DFT results

crystal  space group  case  measured  theory  result
M-YNbO4  -  nitrogen substituting for oxygen (3-fold site), 12.5% N  undoped YNbO4 (C2/c): optical gap = 4.3 eV (luminescence excitation spectrum)  PBEsol  calculated widest gap near the Fermi level 2.320 eV; calculated gap between filled and empty levels 0.419 eV
SiAs2O7  P2_1/c, monoclinic  -  -  PBEsol  mean distance from As to its 4 nearest neighbours 1.702 Å